DFT results

formula  space group  system  functional  remark  result
tetragonal (P42/nmc) ZrO2 with Sn on 3.12% of the cation sites and uncompensated vacancies on 1.56% of the O sites  -  stress-free, one quasi-random Zr31SnO63 cell  HSE  not checked against measurements  shortest edge of the pseudocubic cell 5.078 Å; middle edge of the pseudocubic cell 5.078 Å; longest edge of the pseudocubic cell 5.210 Å
PtSi  Pnma  free-standing 0.18 nm thick (010) film, 1 atomic layer  RPBE on rescaled r²SCAN geometries  not checked against measurements; as cut, the layer is separate chains rather than a bonded sheet; partly reconstructed from the ideal cut  excess energy over the bulk crystal (0 K) 1.399 eV/atom; excess energy per nominal surface area (0 K) 1.31 J/m²
amorphous Al2O3 with 7.2 F per nm²  -  C atom (bonded to 2 H, C and S) of intact adsorbed EtSH, coverage 0.90 per nm²  r²SCAN ΔSCF on r²SCAN+rVV10 geometries  not checked against measurements; one small patch, and a learned potential made the glass; the surface is metastable, as it has a lower form; a bond of the surface opens  core-level C 1s binding-energy shift (relative to C bonded to 2 H, C and S in gaseous EtSH) 0.68 eV; initial-state part of the C 1s shift (relative to C bonded to 2 H, C and S in gaseous EtSH) 1.51 eV; final-state (screening) part of the C 1s shift (relative to C bonded to 2 H, C and S in gaseous EtSH) -0.83 eV
CaGa  Cmcm, no. 63  crystal structure from r2SCAN, cell edges a, c, b in order of increasing length  HSE06 + Boltzmann transport with a constant relaxation time  the same calculation in r2SCAN missed its lab check on Hall coefficients for a constant mean free path; the lattice has imaginary phonons at 295 K in one or more functionals; so anisotropic that a polycrystal's value can lie far from the mean  ordinary weak-field Hall coefficient at 295 K (negative if electron-like) (field along a) 7.91 ×10⁻¹⁰ m³/C; ordinary weak-field Hall coefficient at 295 K (negative if electron-like) (field along b) -1.81 ×10⁻¹⁰ m³/C; ordinary weak-field Hall coefficient at 295 K (negative if electron-like) (field along c) -0.293 ×10⁻¹⁰ m³/C; ordinary weak-field Hall coefficient at 295 K (negative if electron-like) (averaged over directions) 1.94 ×10⁻¹⁰ m³/C
isolated neutral He–Ar atom pair  -  lowest electronic state found, head-on collision, vs. center-of-mass energy  scalar-relativistic Hartree-Fock  the same calculation in r2SCAN missed its lab check on noble gases' repulsion below 80 eV  distance of closest approach (at 1 eV) 1.907 Å; distance of closest approach (at 3 eV) 1.601 Å; distance of closest approach (at 10 eV) 1.244 Å; distance of closest approach (at 30 eV) 0.866 Å; distance of closest approach (at 100 eV) 0.550 Å; distance of closest approach (at 300 eV) 0.360 Å
TiSi2  Fddd  Nb on Ti's site, with a the shortest axis and c the longest  r²SCAN + defect scattering theory  not checked against measurements  residual resistivity in the dilute limit (averaged over directions) 1.88 μΩ cm per at.%; residual resistivity in the dilute limit (along a) 1.81 μΩ cm per at.%; residual resistivity in the dilute limit (along b) 1.78 μΩ cm per at.%; residual resistivity in the dilute limit (along c) 2.06 μΩ cm per at.%
wurtzite gallium nitride  P6_3mc, no. 186  rhenium-for-gallium substitution, total magnetization (μB): 2 for q = +2, 1 for q = +1  HISS  such values missed their lab check  emission width at 0 K (electron capture at charge +2) 0.38 eV; emission width at 0 K (hole capture at charge +1) 0.40 eV
a vacancy of O at the 180° domain wall on (010) in polar orthorhombic (Pca21) Hf0.5Zr0.5O2  -  with the tetragonal pattern kept and the polar layers in register, cations ordered in planes that alternate along c, charge +2, defect at (0.25, 0.75, 0.25) of the non-polar parent's cell, 3-fold O site, one defect per 53 Å² of wall  r²SCAN on r²SCAN+rVV10 geometries  not checked against measurements; uncorrected for its images' field, which can attract the wall  size of its energy difference between the two domains 0.013 eV
InGaZnO4 (amorphous, quench rate = 270 K/ps)  -  In atom (bonded to 4 O at 2.04 to 2.08 Å), pristine, quenched model 5  HSE06 on r²SCAN geometries  such values missed their lab check, which had only other elements; a learned potential made the glass  quadrupole coupling C_Q of ¹¹⁵In -300 MHz
wurtzite GaN alloyed with Sc at 25% of cation sites, where Sc-containing and Sc-free basal cation planes alternate  -  lowest unconstrained ferroelectric switching pathway identified for 48 f.u., Ga36Sc12N48 supercell, zero external stress  r²SCAN+rVV10  not checked against measurements  switching barrier 94.1 meV per formula unit
2H-tungsten diselenide  P6_3/mmc, no. 194  silver-for-tungsten substitution, Δμ_i = 0 for all elements, relative to the elemental phases  HSE  a hybrid suits this metal reservoir poorly; not checked against measurements  formation energy with Fermi level at valence band top (charge +1) 5.62 eV; formation energy with Fermi level at valence band top (charge -2) 7.64 eV
self-trapped holes (peroxide, charge state +2) in amorphous Ga-Zn-O (Ga:Zn = 2:1)  -  on atoms at most a few Å from an O site at the VB maximum, starting bond distances to Ga/Zn/Zn = 1.86/1.88/2.00 Å, E_C − E_F = 0, ref. perfect film  HSE06 (relaxed in HSE06)  a learned potential made the glass; not checked against measurements, and a related check on crystals missed; one site in one model; includes a lasting rearrangement of the glass  formation energy (charge +2) 4.80 eV
electron-attachment-induced fragmentation of vapor-phase WSCl2 into WCl2⁻ and neutral S  -  -  B2GP-PLYP-D3(BJ)//ωB97X-D3(BJ)  not checked against measurements; a ground state's spin is unsure  thermochemical threshold energy at 0 K 3.73 eV
polar HfO2 (Pca2_1, No. 29) with 12.5% overall cation-site Y occupancy built up by successively filling adjacent cation layers parallel to the bc plane and 3.12% of the O positions left empty to compensate  -  Hf28Y4O62 supercell, cell shape and volume relaxed to zero stress  r²SCAN+rVV10  -  mean Bader charge of Y 2.24 e; mean Bader charge of Hf 2.72 e; mean Bader charge of O -1.38 e
clean Si(100)-p(2×2) surface with asymmetric dimers  -  Si atom (in H8NSi3; bonded to 2 H and N, and to Si of the surface) of reacted trisilylamine (split into H8NSi3 (on Si) and H (on Si)), surface coverage 0.85 nm⁻²  r²SCAN+rVV10  other products may be lower  bond length Si-H 1.49 Å; bond length Si-N 1.76 Å; bond length Si-Si (to the surface) 2.33 Å; height above the adsorbate-free surface's top heavy atom 1.9 Å
α-cristobalite SiO2(101) surface with 4.9 single silanols/nm²  -  etch step (*O)Si(CH3)3 + HF(g) + NH3(g) → *OH + NH3(g) + SiF(CH3)3(g) (HF breaking the last Si-O back bond, with NH3 as the proton's relay), 1.63 nm² slab model  r²SCAN+rVV10  -  highest occupied level of the slab (before the step, relative to vacuum) -7.30 eV; lowest unoccupied level of the slab (before the step, relative to vacuum) -1.37 eV